Y2V2O7 in C2/m, (110) surface, 5.3 Å thin film
functional: MACE-MPA-0+D3(BJ) (machine-learned potential)
surface energy σ: 1.07 J/m^2

Sc6IrTe2 in P31m, Se incorporated on the Te sublattice, 1/12 substitution
functional: PBEsol
substitutional energy: -0.47 eV